compound, case, method, remark, result
amorphous-phase HfOF2, "ligand transfer F* + BCl3 → Cl* + BFCl2, which hands Cl to a top Hf atom (originally bonded to 6 F), 1.39 nm² supercell", r2SCAN+rVV10, one site of one small amorphous model, ΔZPE of activation from the adsorbed state -0.02 eV; change in zero-point energy from the separated reactants to the transition state 0.01 eV; ΔZPE of adsorption before reaction 0.03 eV; zero-point contribution to the reaction energy with reactants and products both at infinite separation 0.02 eV
"hydroxylated monoclinic ZrO2(-111), with 2.3 terminal OH, 2.3 bridging OH and 2.3 H2O per nm²", "reaction O-H* + Si2Cl6 → O-Si(SiCl3)Cl2* + HCl (first ligand exchange; SiCl3 = trichlorosilyl), 1.33 nm² cell", r2SCAN+rVV10, other bonds change too; the saddle covers only a later part of the step, "zero-point correction to the activation barrier (from the start of the path) -0.08 eV; ΔE_ZPE of the TS, referenced to infinitely separated reactants -0.06 eV"